Computed values

Rb2ReI6 (space group #225), (111) slab, 19.4 Å film
functional: hybrid DFT (HSE06)
remark: not the ground state
largest spin moment on one atom: 2.420 μB

Sr3TiAl2O9 (space group #164), neutral strontium vacancy (site 1 of 2), 45-atom cell
functional: AM05+U
density of states within about 0.4 eV of the Fermi level: 0.684 states/eV per atom

Ga2TeSe4 (space group #12)
functional: r²SCAN+D3(BJ)
remark: doubtful: the cell and its end members may not have kept one structure
energy of mixing from Ga2Se5 and Ga2Te5 in the C2/m structure: -70.07 meV/atom

Pd3AuSn6 (space group #166), (11-20) slab, 6.6 Å film
functional: DFT (r2SCAN)
work function: 4.42 eV

CsCu3S2 (space group #164), neutral copper-on-sulfur antisite, 36-atom cell, from the pure elements
functional: DFT (r2SCAN)
defect formation energy: 4.76 eV

Ge3SiC (space group #8), (010) slab, 7.3 Å film
functional: DFT (r2SCAN)
surface energy: 1.09 J/m²

Sr3Rh8B6 (space group #69), neutral rhodium vacancy (site 2 of 3), 34-atom cell, from the pure elements
functional: r²SCAN+SOC
remark: doubtful: it includes the strain energy of another functional's geometry
defect formation energy: 2.92 eV

NiSe2 (space group #164), nanosheet, 1 layer
functional: TASK
electron affinity: 4.77 eV